First-principles data

phonons alone in r2SCAN, at 300 K predicts that Sc₃HfN₄ (space group Pm3̄m, no. 221) has a r2SCAN electron mean free path at room temperature of 16.5 nm.

r²SCAN predicts that Zr₇N₆H₂ (space group R3̄m, no. 166) has a modulus of rigidity (G) of 139 GPa and a Young's modulus of 349 GPa.

r2SCANh gives Ag₂MgSiS₄ (space group I4̄, no. 82) a volume per atom of 22 A^3/atom.

HSE gives MgZnS₂ (space group P4̄m2, no. 115) a formation energy per atom of -1.3 eV per atom.

r²SCAN gives KBaTiNbO₆ (space group R3m, no. 160) a static k value of 42.

r2SCAN+rVV10 predicts that GeSiSe₂ (space group P2₁/m, no. 11) has a volume per atom of 25 A^3/atom.

GGA-PBEsol predicts that Sn2GeTa4O13 (space group P1) has a magnetic moment of 0.0 Bohr magnetons per atom.

r²SCAN gives the (130) surface of Ba8In8O19 (space group Cm) (remark: may be polar) a surface energy γ of 1.0 J/m2.

r²SCAN predicts that the (101) surface plane of Be₂SiS₄ (space group I4̄2m, no. 121) has an ionization energy of 6.6 eV.

Boltzmann equation in r2SCAN+U, with Al's mass set to 96 gives AlMo(BO3)2 (space group R-3) (temperature: 300, mass of: Al, mass: 96.0) a mean relative phonon linewidth at room temperature (BTE, r2SCAN+U, one element's mass changed) of 0.73 %, a relative coherence contribution to the lattice thermal conductivity at room temperature (BTE, r2SCAN+U, mass of one element modified) of 0.97 %, a proportion of heat-carrying phonon scattering caused by 4-phonon interactions at room temperature (Peierls-Boltzmann equation, r2SCAN with a Hubbard U correction, one element assigned a different mass) of 2.0 % and a phonon mean free path at 50% cumulative lattice thermal conductivity at room temperature (BTE, r2SCAN+U, one element's mass changed) of 95.2 nm.

r²SCAN gives Na₄Bi₂O (space group P2/m, no. 10) (wavelength: 633, thickness: 10) a polarization-dependent reflectance difference (633 nm) of 84 points.

r2SCAN, from the optical spectrum gives CaCu₄As₂ (space group R3̄m, no. 166) an intraband plasma energy ħω_p of 3.22 eV.

HSE predicts that pyrochlore WO₃ has a calculated direct band gap of 4.27 eV. As measured, WO3 (P21/c) has a smallest direct gap of 3.5 eV (direct optical gap, photoelectrochemical).

r²SCAN gives Cs2NaFeF6 (space group Fm-3m) a formation energy per atom of -2.9 eV per atom.

phonons alone in PBEsol, at 300 K gives Sc₃TaN₄ (space group P6₃/mmc, no. 194) an electron mean free path at room temperature of 31.2 nm.

HSE predicts that Sm₃O₄F (space group R3̄m, no. 166) (remark: 4f levels left out) has a calculated direct band gap of 5.93 eV.